Computed values

compound & case & method & remark & result \\
\hline
reaction Ru(PhEt)(chd)* → Ru(cyclo[CH2CHCHCHCHCH])(PhEt)* + H* on Ru(10-15) precovered with 1.2 PhEt per nm² & 1.69 nm² cell, PhEt: ethylbenzene, chd: 1,3-cyclohexadiene & RPBE//rev-vdW-DF2 & - & E$_a$,app (from the gas-phase reactant) -0.96 eV; change in transition-state energy from the clean surface, with both energies relative to the gas 1.03 eV \\
Si$_3$H$_8$* → SiH$_3$SiH$_2$SiH$_2$* + H* on Si-terminated HfSi(210) (b < c < a) & - & r2SCAN+rVV10//rev-vdW-DF2 & the same calculation in rev-vdW-DF2 missed its lab check & E$_a$,app (from the gas-phase reactant) -2.35 eV \\
the reaction AlH3(N(CH3)3)* → AlH2(N(CH3)3)* + H* on Al/Sc-terminated Al3Sc(111) precovered with 5.2 I per nm² & 1.16 nm² cell & r2SCAN+rVV10//rev-vdW-DF2 & the same calculation in rev-vdW-DF2 missed its lab check on clean surfaces' barriers & E$_a$,app (from the gas-phase reactant) -1.11 eV \\
reaction Ni(acac)2* → Ni(CH3C(O)CC(CH3)O)(acac)* + H* on Al/Ni-terminated NiAl(110) precovered with 3.0 C2H5 per nm² & 1.64 nm² cell, acac: acetylacetonate & r2SCAN+rVV10//rev-vdW-DF2 & the same calculation in rev-vdW-DF2 missed its lab check on clean surfaces' barriers; any barrier to entering the layer is left out & E$_a$,app (from the gas-phase reactant) 0.03 eV \\
formation of RhF$_5$* and F* from RhF$_6$* on the Al/Rh-terminated RhAl(110) slab with C$_2$H$_5$ preadsorbed at a surface density of 4.0 nm⁻² & 1.01 nm² cell & RPBE//rev-vdW-DF2 & the layer rearranges into a higher form than its reference, and a lower one may exist; any barrier to entering the layer is left out; the top lies below the separated reactants or products & E$_a$,app (from the gas-phase reactant) -4.74 eV \\
dissociation of adsorbed cyclo[CH$_2$CH$_2$CH$_2$CH$_2$CH$_2$CH$_2$CH$_2$CH$_2$] into cyclo[CH$_2$CH$_2$CH$_2$CH$_2$CH$_2$CH$_2$CH$_2$CH]* and H* on Ir(100) & - & RPBE//rev-vdW-DF2 & - & E$_a$,app (from the gas-phase reactant) 0.84 eV \\
NH$_3$* dissociation to NH$_2$* and H* on the Mo(110) surface with 2.3 preadsorbed EtCp ligands per nm² & 1.75 nm² cell & r2SCAN+rVV10//rev-vdW-DF2 & the same calculation in rev-vdW-DF2 missed its lab check on clean surfaces' barriers; any barrier to entering the layer is left out & E$_a$,app (from the gas-phase reactant) -0.02 eV \\
HF* dissociation step to F* + H* on IrAl(110), Al/Ir termination, 11.7 F per nm² precoverage & 1.02 nm² cell & rev-vdW-DF2 & this method missed its lab check on clean surfaces' barriers; the layer has a lower arrangement that the search missed; the surface itself rearranges; counts from the reactant's rearranged layer; the top may be too high, as its layer is in a higher form than the reactant's; may include a further rebuilding of the surface; any barrier to entering the layer is left out & E$_a$,app (from the gas-phase reactant) 0.01 eV \\
BH$_3$(ads) → BH$_2$(ads) + H(ads) on acetylacetonate-covered Rh(211) (1.7 ligands/nm²) & 1.78 nm² cell, acac: acetylacetonate & optB88-vdW//rev-vdW-DF2 & the same calculation in rev-vdW-DF2 missed its lab check on clean surfaces' barriers; any barrier to entering the layer is left out & E$_a$,app (from the gas-phase reactant) -2.34 eV \\
the reaction NbBr5* → NbBr4* + Br* on Si-terminated NbSi2(10-12) precovered with 6.5 CH3 per nm² & 1.53 nm² cell & rev-vdW-DF2 & this method missed its lab check on clean surfaces' barriers; the barrier may be far too high, as the path may not begin at the reactant's lowest pose; the surface itself rearranges; the layer rearranges into a higher form than its reference, and a lower one may exist; may include a further rebuilding of the surface; any barrier to entering the layer is left out; only an estimate, as no saddle converged & E$_a$,app (from the gas-phase reactant) -0.16 eV \\
SiH$_2$Cl$_2$* → SiH$_2$Cl* + Cl* step on a CoSi(100) slab with Co/Si termination and 3.2 Me-amd per nm² already adsorbed & 1.56 nm² cell, Me-amd: N,N'-dimethylacetamidinate & optB88-vdW//rev-vdW-DF2 & the same calculation in rev-vdW-DF2 missed its lab check on clean surfaces' barriers; the layer has a lower arrangement that the search missed; any barrier to entering the layer is left out & E$_a$,app (from the gas-phase reactant) -0.13 eV \\
reaction Al(N(CH3)2)3* → Al(N(CH3)2)2* + N(CH3)2* on Al-terminated θ-CuAl2(001) precovered with 15.9 Al per nm² & 1.83 nm² cell & rev-vdW-DF2 & this method missed its lab check on clean surfaces' barriers; the surface itself rearranges & E$_a$,app (from the gas-phase reactant) -1.99 eV; change in transition-state energy from the clean surface, with both energies relative to the gas -0.18 eV \\
MoSi$_2$(112) surface reaction SiHCl$_3$* → SiHCl$_2$* + Cl* (tetragonal structure, Si-terminated slab, 16.9 at./nm² of preadsorbed Si) & 1.24 nm² cell & optB88-vdW//rev-vdW-DF2 & the same calculation in rev-vdW-DF2 missed its lab check on clean surfaces' barriers; the layer has a lower arrangement that the search missed; the surface itself rearranges; counts from the reactant's rearranged layer; the top may be too high, as its layer is in a higher form than the reactant's & E$_a$,app (from the gas-phase reactant) 0.08 eV; change in transition-state energy from the clean surface, with both energies relative to the gas -0.07 eV \\
Al(C$_2$H$_5$)$_3$* → Al(C$_2$H$_5$)$_2$* + C$_2$H$_5$* on Cl-precovered, Al-terminated RuAl(100) (5.6 Cl/nm²) & 1.07 nm² cell & optB88-vdW//rev-vdW-DF2 & the same calculation in rev-vdW-DF2 missed its lab check on clean surfaces' barriers; the search may have missed a lower arrangement of the layer; any barrier to entering the layer is left out & E$_a$,app (from the gas-phase reactant) -1.67 eV \\
the reaction SiH3CH3* → SiH2CH3* + H* on Si-terminated MnP-type RhSi(011) (axes b < a < c) precovered with 4.4 PF3 per nm² & 1.58 nm² cell & RPBE//rev-vdW-DF2 & any barrier to entering the layer is left out & E$_a$,app (from the gas-phase reactant) 0.92 eV \\
reaction Co(Me-amd)2* → Co(CH3NC(CH2)NCH3)(Me-amd)* + H* on Si-terminated CoSi2(111) precovered with 5.4 CH3 per nm² & 1.49 nm² cell, Me-amd: N,N'-dimethylacetamidinate & RPBE//rev-vdW-DF2 & the surface itself rearranges & E$_a$,app (from the gas-phase reactant) 2.42 eV; change in transition-state energy from the clean surface, with both energies relative to the gas 3.15 eV \\